Q: What does hybrid DFT (HSE06) give for interstitial Zn in wurtzite AlN [P63mc] (charge +2)?
A: The distance between Zn and its nearest Al neighbour is 2.33 Å, the spring constant for stretching between zinc and the closest aluminum atom is 8.6 eV/Å², the d(Zn–Al) for the 2nd–3rd nearest Al atoms is 2.42 Å, the Zn–Al stretching force constant for the 2nd to 3rd nearest Al atoms is 6.8 eV/Å², the interatomic distance r between Zn and its 4th–5th closest Al atoms is 2.47 Å and the radial spring constant between zinc and the 4th to 5th closest aluminum atoms is 6.3 eV/Å².